formula; space group; system; functional; remark; result
NaLiTe; P-62m, No. 189; bismuth replacing tellurium (next to 6 Li and 3 Na), 11.1% Bi; DFT-PBEsol; doubtful; "net spin magnetisation per cell 0.407 Bohr magnetons; largest on-site spin moment 0.124 Bohr magnetons"
CsAuZnSe2; C2/m, No. 12; neutral cesium-site vacancy, 30-atom cell; B1WC; doubtful; "net spin magnetisation per cell 0.000 Bohr magnetons; largest on-site spin moment 0.000 Bohr magnetons"
Sr2LuNbO6; P21/c; neutral Lu vacancy, 40-atom cell; MS0; -; "net spin magnetisation per cell 3 Bohr magnetons; largest on-site spin moment 0.462 Bohr magnetons"
LiHFeAsO5; P-1, No. 2; magnesium replacing lithium, 1 in 4; r2SCAN+rVV10; not the ground state; "net spin magnetisation per cell 19 Bohr magnetons; largest on-site spin moment 4.037 Bohr magnetons"
Sr4IrO6; R-3c, No. 167; bromine replacing oxygen, 1 in 24; DFT-PBEsol; -; "net spin magnetisation per cell 3 Bohr magnetons; largest on-site spin moment 0.472 Bohr magnetons"
NaRaIrH6; F-43m, No. 216; neutral radium-site vacancy, 36-atom cell; r2SCAN+rVV10; -; "net spin magnetisation per cell 2 Bohr magnetons; largest on-site spin moment 0.202 Bohr magnetons"
PbBrI; R-3m, No. 166; neutral bromine self-interstitial, 24-atom cell; r2SCAN+rVV10; -; "net spin magnetisation per cell 1 Bohr magnetons; largest on-site spin moment 0.252 Bohr magnetons"
Sn3GeSi8; P3m1, No. 156; phosphorus replacing silicon (site 6 of 8), 1 in 24; DFT-r2SCAN; doubtful; "net spin magnetisation per cell 0.333 Bohr magnetons; largest on-site spin moment 0.015 Bohr magnetons"
NiTeO4; P-1; neutral Te-on-Ni antisite, 36-atom cell; DFT-HSE06; -; "net spin magnetisation per cell 2 Bohr magnetons; largest on-site spin moment 1.738 Bohr magnetons"
Ba2LaRuO6; R-3, No. 148; titanium replacing barium, 1 in 8; DFT-PBEsol; not the ground state; "net spin magnetisation per cell 10 Bohr magnetons; largest on-site spin moment 1.377 Bohr magnetons"
K2PbHgCl6; R3, No. 146; strontium replacing potassium (site 2 of 2), 1 in 6; optB88-vdW; -; "net spin magnetisation per cell 0.989 Bohr magnetons; largest on-site spin moment 0.369 Bohr magnetons"
TeAsI; P2_1/m, No. 11; neutral arsenic-site vacancy, 24-atom cell; DSH; doubtful; "net spin magnetisation per cell 0.250 Bohr magnetons; largest on-site spin moment 0.193 Bohr magnetons"
SrAlSiN3; P2_1, No. 4; neutral aluminum-on-strontium antisite defect, 48-atom cell; DFT-r2SCAN; -; "net spin magnetisation per cell 1 Bohr magnetons; largest on-site spin moment 0.133 Bohr magnetons"
chalcopyrite copper thiogallate; -; bismuth replacing sulfur, 1 in 16; DFT (LDA); doubtful; "net spin magnetisation per cell 0.000 Bohr magnetons; largest on-site spin moment 0.000 Bohr magnetons"
Rb3KZn2Ge2; Pm, No. 6; barium replacing rubidium (site 3 of 3), 1 in 12; MS-PBEl; doubtful; "net spin magnetisation per cell 0.232 Bohr magnetons; largest on-site spin moment 0.007 Bohr magnetons"
chalcopyrite-type CuPN2; -; bismuth replacing copper, 1 in 8; WC; -; "net spin magnetisation per cell 0.000 Bohr magnetons; largest on-site spin moment 0.000 Bohr magnetons"
SrZrGe2O7; C2; Cl substituting for O (site 3 of 4), 1 in 21; r2SCAN+D3(BJ)-ATM; -; "net spin magnetisation per cell 1 Bohr magnetons; largest on-site spin moment 0.153 Bohr magnetons"
TiTaNb2Co8; P-4m2, No. 115; lead replacing niobium, 1 in 4; DFT-r2SCAN; doubtful; net spin magnetisation per cell 21.17 Bohr magnetons
La2Y3LuO9; P3m1, No. 156; neutral lithium interstitial defect, 45-atom cell; DFT-r2SCAN; -; "net spin magnetisation per cell 0.999 Bohr magnetons; largest on-site spin moment 0.046 Bohr magnetons"
InAlPSb; R3m; neutral P vacancy (next to 3 Al and 1 In), 32-atom cell; r2SCANh; doubtful; "net spin magnetisation per cell 0.500 Bohr magnetons; largest on-site spin moment 0.180 Bohr magnetons"
strontium orthovanadate; R-3m, No. 166; niobium replacing strontium (10-fold site), 1 in 6; r2SCAN+rVV10; -; "net spin magnetisation per cell 3 Bohr magnetons; largest on-site spin moment 1.273 Bohr magnetons"
RbSnSe2S; P-1, No. 2; phosphorus replacing selenium (5-fold site), 1 in 12; DFT (LDA); -; "net spin magnetisation per cell 1 Bohr magnetons; largest on-site spin moment 0.631 Bohr magnetons"
Li3IrO4; P-1, No. 2; potassium replacing lithium (site 1 of 2), 1 in 18; MS0; -; "net spin magnetisation per cell 0.000 Bohr magnetons; largest on-site spin moment 1.135 Bohr magnetons"
RbSnCl3; R-3; neutral Rb vacancy, 30-atom cell; DFT-r2SCAN; -; "net spin magnetisation per cell 1 Bohr magnetons; largest on-site spin moment 0.134 Bohr magnetons"
ZrTiZn4; F-43m, No. 216; neutral zirconium-site vacancy, 24-atom cell; DFT-PBEsol; doubtful; net spin magnetisation per cell 6.117 Bohr magnetons
B1 cadmium monosulfide; -; chromium replacing cadmium, 1 in 27; BLYP; doubtful: the moment doesn't fit the electron count, so bands are partly filled on this k-mesh; "net spin magnetisation per cell 3.25 Bohr magnetons; largest on-site spin moment 3.277 Bohr magnetons"
Ga2PbBr6; R3; neutral Pb-on-Ga antisite (site 1 of 2), 36-atom cell; r2SCAN+D3(BJ); -; "net spin magnetisation per cell 1 Bohr magnetons; largest on-site spin moment 0.341 Bohr magnetons"
BeO; P42/mnm; Ru substituting for Be, 1 in 16; DFT-PBEsol; doubtful: the cell isn't fully relaxed; "net spin magnetisation per cell 2 Bohr magnetons; largest on-site spin moment 1.425 Bohr magnetons"
tilasite (CaMgAsO4F); -; phosphorus replacing oxygen (3-fold site), 6.25% P; DFT-r2SCAN; -; "net spin magnetisation per cell 1 Bohr magnetons; largest on-site spin moment 0.405 Bohr magnetons"
Al4AsSb3; I-42m, No. 121; neutral arsenic-site vacancy, 32-atom cell; DFT-PBEsol; doubtful; "net spin magnetisation per cell 0.304 Bohr magnetons; largest on-site spin moment 0.040 Bohr magnetons"
Co3PdNi; R3m, No. 160; iron replacing cobalt (next to 9 Co and 3 Ni), 4.76% Fe; DFT-PBEsol; doubtful: differences from other cells or methods may come from unequal k-meshes, smearings or other settings; net spin magnetisation per cell 42.97 Bohr magnetons
CsKNa2Te2; P4mm, No. 99; arsenic replacing tellurium (site 2 of 2), 1 in 8; DFT-r2SCAN; -; "net spin magnetisation per cell 1 Bohr magnetons; largest on-site spin moment 0.340 Bohr magnetons"